First-principles data

Pd6Au2Zn3Cd (I4mm, tetragonal) / r²SCAN / volume 15.2 Å³/atom
CaTi2Pt3 (P4/mmm, tetragonal) / SevenNet-0 (machine-learned potential) (remark: doubtful: it relaxed to a cell whose proportions differ from the given one's by over 8%) / lowest optical phonon at the zone centre (negative if imaginary) -35.66 cm⁻¹
TaVWRu (P4mm, tetragonal) / MACE-MPA-0 (machine-learned potential) / lowest optical phonon at the zone centre (negative if imaginary) 122.9 cm⁻¹
Ag3PSe4 (Pmn21, orthorhombic) / LAK (remark: doubtful: it includes the strain energy of another functional's geometry) / formation energy -0.19 eV/atom